Computed values

Task: estimate the PBEsol on HSE06 geometries result for a Ga-site vacancy adjacent to a substitutional Ge impurity at the Ga site in GaN (charge +1, spin 3/2, about C1 symmetry, nucleus: Ge with 4 N at 1.81 to 1.90 Å, part of the defect, 5.13 Å from the atom with the most spin) (remark: the ground state is unsure; the isotropic part lacks core polarization).
Answer: a_iso(⁷³Ge) 1.69 MHz and b(⁷³Ge) (hyperfine tensor with A∥ = a + 2b) -0.03 MHz

Q: What does optB88-vdW//r2SCAN+rVV10 give for the reaction Hf(NMe2)4 → C8H23HfN4* + H* (by C-H scission; Hf(NMe2)4 = tetrakis(dimethylamido)hafnium) at a full inhibitor layer of benzenethiol (bound by PhSH → C6H5* + S* + ½ H2; 1.9 per nm²) on bare Ru(0001) (1.57 nm² cell) (remark: not checked against measurements; the inhibitors move aside, over an unknown barrier)?
A: The ΔE‡ relative to the separated reactants is -0.03 eV, the reaction barrier from the adsorbed state is 0.99 eV, the inhibitor-induced shift in transition-state energy (inhibited minus uninhibited surface, each at its best site) is 2.69 eV and the adsorbed-product state energy with respect to the isolated reactants is -0.66 eV.

Task: estimate the r2SCAN+rVV10 result for the reaction Mo(MeCp)(CO)2(NO) → Mo(MeCp)(CO)(NO)* + CO (Mo(MeCp)(CO)2(NO) = dicarbonyl(methylcyclopentadienyl)(nitrosyl)molybdenum) at a full inhibitor layer of acetylacetone (enol) (bound by Hacac + OH* → C5H7O2* + H2O; 3.6 per nm²) on amorphous Al2O3 with 7.2 OH/nm² (cell footprint 1.11 nm²) (remark: not checked against measurements; a surface atom is drawn up, over an unknown barrier; one patch of a glass that a learned potential made; the slab has a lower form).
Answer: adsorbed-product state energy with respect to the isolated reactants 1.36 eV and reaction energy between isolated reactants and isolated products 1.53 eV

Task: estimate the PBEsol result for orthorhombic OsMo2B2 in Pnnm, no. 58 (r2SCAN-relaxed structure, c < a < b).
Answer: specific Sharvin conductance, (111) plane 0.671 ×10¹⁵ S/m²

Q: What does r²SCAN give for an O atom (neighbours Ga at 1.89 Å (which has 4 O), In at 2.20 Å (5 O), In at 2.24 Å (5 O); 2.34 Å from the defect) at an O vacancy (charge +1; the missing O was bonded to 3 In; nearest metals In at 2.0 Å, In at 2.2 Å, In at 2.8 Å, Ga at 3.3 Å and Ga at 3.9 Å) in amorphous oxide with a metal composition of In:Ga:Zn = 1:2:1 (remark: not checked against measurements; a learned potential made the glass; this form is never the stable one in HSE06)?
A: The ¹⁷O a_iso is -76.7 MHz, the principal ¹⁷O HFCC (smallest in magnitude) is -67.0 MHz, the intermediate-magnitude principal value of the ¹⁷O hyperfine tensor is -67.1 MHz and the largest-magnitude principal value of the ¹⁷O hyperfine tensor is -96.0 MHz.

Q: What does CCSD(T)//PBE0-D3(BJ) give for the gas-phase reaction Sn(iPr)(NMe2)3 → Sn(NMe2)3 + iPr?
A: The bond dissociation enthalpy at 298 K is 239.8 kJ mol⁻¹.

Task: estimate the RPBE + transition-state theory with r2SCAN vibrations result for interstitial V in VSi2 in P6222 (remark: the same calculation in r2SCAN missed its lab check on diffusion in compounds; a lower path may exist).
Answer: log10 of the defect diffusivity in the basal plane in cm²/s at 300 °C -12.6

Task: estimate the r²SCAN result for the (111) ISF in cubic ZnS in F-43m, no. 216 (n-type, carrier concentration 10×10²⁰ cm⁻³).
Answer: excess volume per unit fault area, ΔV/A 0.023 Å

Q: What does r²SCAN give for oxygen interstitial defect in a-Ga-Zn-O, Ga/Zn = 1/2 (Fermi level at the CBM, chemical potential set by ½O2, site forming a peroxide-type O–O dimer in the 0 charge state, one atom with bond lengths of 1.95 Å to Ga and 2.07 and 2.25 Å to Zn, the other 2.07 and 2.09 Å to Zn) (remark: a learned potential made the glass; not checked against measurements, and a related check on crystals missed; a single hole may be bound too weakly; one site in one model)?
A: The formation energy in charge state -1 is -0.72 eV.

Task: estimate the rev-vdW-DF2 result for the reaction of Mo(C6H6)2 gas with 6 CH3CH(CH3)OH gas to form solid molybdenum, 6 CH3C(CH3)O(g) and 6 C2H4(g) (remark: this method missed its lab check, putting depositions too far uphill).
Answer: ZPE-uncorrected reaction energy (electronic energies only) 4.31 eV, Gibbs reaction energy at 200 °C, all gases at 1 bar each -1.07 eV, Gibbs reaction energy at 300 °C, all gases at 1 bar each -2.05 eV and Gibbs reaction energy at 400 °C, all gases at 1 bar each -3.03 eV

Task: estimate the ωB97M-V/C-PCM//B3LYP-D4 result for H3O⁺-assisted hydrolysis of Sn(OH)3–OSn(OH)3 (a cluster mimicking SnO2) at the Sn–O bond in water (reactants plus 6 explicit H2O, etchant conc. 1 M, hydrolysis route) (remark: this method missed its lab check; the change with temperature is unreliable; the metal has fewer neighbors than in many solids, so may react far more easily than its film; the metal may hold too few waters; ωB97M-V's barriers on metals are below measured ones; forms with a further bridge, which can be much lower, were left out).
Answer: per-bond log10 TST rate (rate in s⁻¹) for 1 M etchant at T = 80 °C 5.5 and per-bond log10 TST rate (rate in s⁻¹) for 1 M etchant at T = 160 °C 6.9

Task: estimate the r²SCAN result for a substitutional Si impurity at the Ga site adjacent to a substitutional Mg impurity at the Zn site in monoclinic ZnGaInO4 in P2/m, no. 10 (net charge +1, row-wise ordering of Ga and Zn atoms).
Answer: QTAIM charge of a single Zn atom 2.8 Å away from the defect centre 1.34 e, QTAIM charge of a single Ga atom 2.8 Å away from the defect centre 1.93 e, QTAIM charge of a single O atom 3.0 Å away from the defect centre -1.29 e, QTAIM charge of a single O atom 3.1 Å away from the defect centre -1.49 e, QTAIM charge of a single O atom 3.5 Å away from the defect centre -1.37 e and mean QTAIM charge q(O) of 2 atoms 3.6 Å from the centre of the defect -1.29 e

Q: What does BEEF-vdW on rescaled rev-vdW-DF2 geometries give for F substituting for one Al atom at a depth of 5.4 Å in Al-terminated Al3Ti(110) (structural relaxation displaces fluorine from the site) (remark: the same calculation in rev-vdW-DF2 missed its lab check on pure metals)?
A: The F_Al defect formation energy with chemical potentials fixed by gas-phase HF minus ½ H2 for F and the elemental solid for Al is 2.25 eV.

Q: What does HSE06 on r2SCAN geometries give for an O atom (bonded to 1 In and 3 Zn; 3.32 Å from the defect) at interstitial H (charge -1; as a hydroxyl; nearest metals Zn at 2.2 Å, Zn at 2.4 Å, Zn at 2.4 Å, In at 2.6 Å and Zn at 2.7 Å) in a-In-Zn-O (cation ratio In:Zn = 1:3) (remark: such values missed their lab check; a learned potential made the glass; it may ionize in a larger cell; metals trap two of the electrons, and in HSE06 such forms are almost never as stable as charge +1; includes a lasting rearrangement of the glass)?
A: The ¹⁷O quadrupole coupling constant (C_Q) is 2.24 MHz.

Task: estimate the B2GP-PLYP-D3(BJ)//ωB97X-D3(BJ) result for the gas-phase dissociation IrCp(CO) → Ir(CO) + Cp (remark: not checked against measurements; a ground state's spin is unsure).
Answer: bond dissociation energy at 0 K 3.24 eV

Task: estimate the r²SCAN result for single hydrogen atom at an oxygen vacancy site in amorphous In-Ga-Zn oxide, cation ratio In:Ga:Zn = 3:1:1 (averaged over sites) (remark: a learned potential made the glass; not checked against measurements; leaves out levels buried in the valence band, so may be too shallow; some of its traps are shallow in r2SCAN, and may ionise in a larger cell).
Answer: occupied KS defect level relative to the CBM, charge state -1 -0.11 eV